DFT results

Si-CH3-capped amorphous SiO2 with 4.1 groups per nm², one impact of a neutral 15 eV Ar atom, incidence angle 0° from the normal, closest approach of the incident line 0.98 Å to H 1.2 Å up and 1.54 Å to H 1.4 Å up from the top, substrate temperature 0 K, depths taken below the uppermost host atom, with negative values above it by r2SCAN molecular dynamics (remark: one trajectory, not a mean; a learned potential made the glass) → depth of the projectile (at 1.3 fs) -4.01 Å, depth of the projectile (at 8.8 fs) -3.38 Å, depth of the projectile (at 16.3 fs) -2.75 Å, depth of the projectile (at 25.3 fs) -2.07 Å, depth of the projectile (at 31.3 fs) -1.69 Å, depth of the projectile (at 35.8 fs) -1.43 Å
Sr/Ta co-substituted Pca2₁ ZrO2 (Sr on 3.12% of cation sites, Ta on 6.25% of cation sites), fully relaxed, one Zr29Ta2SrO64 SQS, uniform switching through the tetragonal P4_2/nmc structure by GGA-PBEsol (remark: the same calculation in r2SCAN+rVV10 missed its lab check; real films switch at far lower fields) → intrinsic coercive field from the path's steepest slope (forward) 11.5 MV/cm, intrinsic coercive field from the path's steepest slope (backward) 10.8 MV/cm
dipalladium silicide (P-62m), free-standing (11-20) slab, 0.32 nm thick,, [0001] transport at 300 K, asymmetrically terminated film of 5 atomic planes, Pd outermost on top with the next Pd plane 0.44 Å below the cut by PBEsol + non-self-consistent spin-orbit coupling on rescaled r2SCAN geometries (remark: not checked against measurements) → ballistic conductance per width (Fermi level shifted by +0.1 eV) 1.59 G₀/nm
bare AlN(10-10), band of the antisymmetric N-C stretch of CH3 bonded to N (one mode per cell) at the reacting site after the step SiMe3(NMe2) → SiMe3* + NMe2*, 0.9 nm² cell by r2SCAN+rVV10 (remark: the product may have lower forms) → mean length of the stretching bonds 1.446 Å, Cartesian force constant between the bond's two atoms (along the bond) 20.6 eV/Å²
monoclinic gallium sesquioxide, Zr-vacancy pair (ZrGa–VGa), Ga sites with 4 O ligands, mean bond length 1.84 Å, and 4 O ligands, mean bond length 1.84 Å, net spin moment 1 μB when the charge is -1 and 0 μB when it is -2, metastable geometry at charge -1 by r²SCAN (remark: it has rearranged away from the named sites; one charge is never the lowest (negative U); such values missed their lab check) → effective phonon energy (charge -1, along the -1/-2 configuration coordinate) 28 meV, relaxation energy (charge -2, from the geometry of charge -1) 1.11 eV, Huang Rhys factor (charge -2, from the geometry of charge -1) 27, effective phonon energy (charge -2, along the -1/-2 configuration coordinate) 36 meV, emission width at 0 K (electron capture at charge -1) 0.56 eV
reconstructed a-Al2O3 surface with F, one impact of a neutral 50 eV Ar atom, θ = 0° from the surface normal, impact parameter b = 0.41 Å (Al, depth 1.6 Å) and 1.94 Å (O, depth 0.8 Å), T_slab = 0 K, depth = 0 at the topmost host atom, negative above by r2SCAN molecular dynamics (remark: one trajectory, not a mean; a learned potential made the glass) → kinetic energy of the projectile (at 0.8 fs) 50.05 eV, kinetic energy of the projectile (at 5 fs) 49.99 eV, kinetic energy of the projectile (at 9.2 fs) 49.30 eV, kinetic energy of the projectile (at 13.4 fs) 45.55 eV, kinetic energy of the projectile (at 18.7 fs) 20.56 eV, kinetic energy of the projectile (at 19.6 fs) 14.25 eV
Cl-covered Ge(110), reaction Si2H6(g) + Cl* → SiH3* + SiH3Cl(g) (exchange with a surface group; the two bonds swap partners) at a surface Ge atom, 1.36 nm² cell by ωB97M-V//r2SCAN+rVV10 (remark: not checked against measurements; includes the strain of a crowded layer) → adsorption energy before reaction (negative if bound) -0.31 eV, reaction energy (from the separated reactants to the separated products) -0.96 eV
magnesium monoxide (Fm-3m), Mg-site Re (ReMg), total magnetic moment 3 μB for q = +2 and 2 μB for q = +1 by r²SCAN (remark: such values missed their lab check) → emission width at 0 K (electron capture at charge +2) 0.70 eV, emission width at 0 K (hole capture at charge +1) 0.72 eV
amorphous multicomponent oxide with In, Ga and Zn cations in a mole ratio of 10:1:1, O atom (bonded to 3 In and 1 Zn; 3.21 Å from the defect) at an O vacancy (charge 0; the missing O was bonded to 3 In and 1 Zn; nearest metals In at 2.1 Å, In at 2.1 Å, Zn at 2.6 Å, In at 2.9 Å and Zn at 3.7 Å) by r²SCAN (remark: such values missed their lab check; a learned potential made the glass) → quadrupole coupling C_Q of ¹⁷O 3.25 MHz, field-gradient asymmetry η 0.33
gas-phase reaction Hf(OMe)3(SMe) → Hf(OMe)3 + SMe by a collision-limit estimate on PBE0-D3(BJ) (remark: not checked against measurements) → log10 of an upper bound on the high-pressure rate constant in s⁻¹ (200 °C) -20.8, log10 of an upper bound on the high-pressure rate constant in s⁻¹ (300 °C) -13.8, log10 of an upper bound on the high-pressure rate constant in s⁻¹ (400 °C) -8.9
a shorted capacitor of wurtzite AlN (0001) between Pt(111) electrodes, 8 cation planes thick, fcc Pt strained to fit the film, single domain, with 1/3 O added for each outermost cation at its top interface, polarized away from the top interface by TASK on r2SCAN+rVV10 geometries (remark: not checked against measurements; an electrode reconstructed; an interface reacted; an electrode reconstructed in the reference capacitor) → shift of the top interface's electron barrier from the stoichiometric interface's -0.16 eV
Hf2Si2O5N2 glass, reaction Hf-O + NH3 → Hf-NH2 + H-O of one molecule with one Hf-O bond, single typical site: bond length 2.33 Å, Hf under attack with 5 O and 2 N neighbors, departing O with 1 Si and 2 Hf neighbors at 87° and 108° to the bond by r2SCAN+rVV10 (remark: this method missed its lab check on reaction energies; a learned potential made the glass; other bonds change too; the search is unsure in glasses with a metal; the attacked bond doesn't fully break) → free energy of reaction (each gas at 1 bar, 25 °C) 1.50 eV, free energy of reaction (each gas at 1 bar, 400 °C) 2.15 eV, free energy of reaction (each gas at 1 bar, 900 °C) 2.98 eV
TiSi (Pnma), S migration by the interstitial mechanism by r2SCAN+rVV10 on rescaled r2SCAN geometries (remark: not checked against measurements) → migration barrier for diffusion along [010] (without zero-point energy) 1.50 eV, migration barrier for diffusion along [010] (with zero-point energy from r2SCAN) 1.49 eV
aqueous oxidation of the Si-Si bond of SiH-Si at a corner of a ten-atom cage cut from silicon and capped with H, as on a (111) face (a cluster model of silicon) by H2O2 with F⁻, stepwise oxidation by 1 molar preassociated etchant with 3 added explicit waters by ωB97M-V/C-PCM//B3LYP-D4 (remark: this method missed its lab check) → Gibbs energy of the reactant complex relative to the separated reactants (25 °C) 35.6 kJ/mol, Gibbs energy of the first transition state relative to the separated reactants (Si-O forms and 2 H transfers, 25 °C) 76.9 kJ/mol, Gibbs energy of the intermediate relative to the separated reactants (with the bond whole, 25 °C) 65.9 kJ/mol, Gibbs energy of the second transition state relative to the separated reactants (Si-O forms, Si-Si breaks, O-O breaks and 4 H transfers, 25 °C) 100.2 kJ/mol, Gibbs energy of the product complex relative to the separated reactants (25 °C) -426.4 kJ/mol
amorphous In-Ga mixed oxide with a molar In-to-Ga ratio of 2:1, In atom (bonded to 6 O; 3.52 Å from the defect) at an O vacancy holding two H (charge 0; as two H on metals; the missing O was bonded to 2 In and 2 Ga; nearest metals Ga at 2.0 Å, Ga at 2.0 Å, In at 2.6 Å, In at 2.6 Å and Ga at 3.5 Å) by LAK on r2SCAN geometries (remark: such values missed their lab check, which had only other elements; a learned potential made the glass) → quadrupole coupling C_Q of ¹¹⁵In -250 MHz
amorphous Ga-Zn mixed oxide with a molar Ga-to-Zn ratio of 2:1, O atom (neighbours Ga at 1.84 Å (which has 4 O), Zn at 1.95 Å (4 O), Ga at 1.96 Å (5 O)), melt-quench model no. 8, without defects, 1 eV smearing, energy calibration from the experimental ZnO peak position by r2SCAN with a full core hole (remark: such values missed their lab check; a learned potential made the glass) → onset of the O K-edge absorption (where the cross-section reaches 0.25 Mb) 532.22 eV, centroid of the O K-edge absorption (over 528 to 548 eV) 538.69 eV, peak energy of the O K-edge absorption (1st of 2 peaks) 534.1 eV, peak energy of the O K-edge absorption (2nd of 2 peaks) 538.6 eV
amorphous In-Zn mixed oxide with a molar In-to-Zn ratio of 5:1, O atom (of a hydroxyl; neighbours In at 2.23 Å (which has 5 O), In at 2.23 Å (5 O), In at 2.27 Å (6 O); H at 0.988 Å; 0.99 Å from the defect) at interstitial H (charge +1; as a hydroxyl; nearest metals In at 2.6 Å, In at 2.8 Å, In at 2.9 Å, In at 2.9 Å and In at 3.1 Å) by LAK on r2SCAN geometries (remark: such values missed their lab check; a learned potential made the glass) → quadrupole coupling C_Q of ¹⁷O -5.61 MHz, field-gradient asymmetry η 0.17
polar Pca2₁ HfO2 containing Sc on 12.5% of cation sites together with compensating O-site vacancies on 3.12% of O sites, (111)-oriented film at 0% epitaxial strain, biaxial, one Hf28Sc4O62 special quasirandom structure, uniform switching through the Pbcm phase, oxygen ions passing through the cation planes by DFT-LDA (remark: the same calculation in r2SCAN+rVV10 missed its lab check; real films switch at far lower fields) → intrinsic coercive field from the path's steepest slope (forward) 16.4 MV/cm, intrinsic coercive field from the path's steepest slope (backward) 17.1 MV/cm
adsorbed Os monomer on TiN(111) precovered with one monolayer of O in the positions of the next N atoms by r2SCAN+rVV10 (remark: this method missed its lab check on metal adatoms; the adatom is metastable, as it's lower once it enters or rearranges the surface; an idealized termination) → adsorption energy from the free atom (negative if bound) -2.846 eV
isolated slab with 6 metal-atom layers built from bulk ferroelectric Pca21 Hf0.5Zr0.5O2 in the (001) orientation, P along c, Hf/Zr alternating planes, 1×2, +P face capped with 2 OH⁻ and −P face with 2 H⁺, 2×Ga_Hf and 1×V_O per 53 Å² cell, dopants in the centre layers by r2SCAN+rVV10 (remark: not checked against measurements; the doped film is only metastable; includes a lasting rearrangement of the host; includes a rearrangement of a face) → solution energy (taking up β-Ga2O3 and giving off monoclinic HfO2) 0.777 eV per Ga
hydroxylated (0001) surface of hexagonal La2O3 with 10.0 OH groups per nm², W atom (in F5W; bonded to 5 F, and to 2 O of the surface) of the adsorbed product of the step O-H* + WF6 → O-WF5* + HF, coverage 0.83 × 10¹⁴ cm⁻² by PBEsol ΔSCF on r2SCAN+rVV10 geometries (remark: its lab check passed, but had no case like this; one of several forms of this termination; the surface is metastable, as it has a lower form; its calibration, in a metal, may not carry over; the product may have lower forms; a little less sure, as it converged slowly; less sure for a transition metal in a compound) → core-level W 4f7/2 binding energy (from the vacuum level of the adsorbate-free surface, calibrated to one measured line) 39.19 eV
amorphous multicomponent oxide with In, Ga and Zn cations in a mole ratio of 5:1:6, In atom (with a share of the trapped electrons; neighbours O at 2.16, 2.23 and 2.29 Å; nearest metal Zn at 2.89 Å; 2.73 Å from the defect) at interstitial H (charge -1; as a hydroxyl; nearest metals Zn at 2.5 Å, Zn at 2.6 Å, Ga at 2.7 Å, In at 2.7 Å and In at 2.8 Å) by r²SCAN (remark: such values missed their lab check, which had only other elements; a learned potential made the glass; it may ionize in a larger cell; metals trap two of the electrons, and in HSE06 such forms are almost never as stable as charge +1; includes a lasting rearrangement of the glass; the sign means little, as η is near 1) → quadrupole coupling C_Q of ¹¹⁵In 239 MHz, field-gradient asymmetry η 0.85
nickel monoaluminide (Pm-3m), Ni-site Nb (NbNi), chemical-potential range limited by precipitation of the pure elements or by vacancies forming spontaneously, without other compounds as competing phases by PBEsol on r2SCAN geometries (remark: not checked against measurements) → solution energy (Ni-rich, Nb from bulk Nb) 2.66 eV, solution energy (Al-rich, Nb from bulk Nb) 1.54 eV
5-fold site of α-AlF3(01-12), ligand transfer F* + GeCl4 → Cl* + GeFCl3, which hands Cl to a top Al atom (originally bonded to 5 F), periodic surface cell, 1.92 nm² in area by RPBE//r2SCAN+rVV10 (remark: not checked against measurements) → energy of the most strongly bound state found (relative to the separated reactants) 0.17 eV